According to r²SCAN, TaFePt2 (space group I4/mmm) (spins parallel) has a volume of 15 Å³ per atom.